Computed values

According to r²SCAN+rVV10, the band of the O-H stretch of OH bonded to Hf and Si (one mode per cell) at the reacting site after the step O-HfCl3* + O → O-HfOCl2* + Cl (earlier: HfCl4 binds at O-H and loses Cl as HCl) on hydroxylated α-cristobalite SiO₂(101) (single silanols, 4.9 OH/nm²) (cell area 1.6 nm²) (remark: not checked against measurements; the product may have lower forms) has an IR band intensity per simulation cell (electric field along the surface normal) of 6.1 km/mol.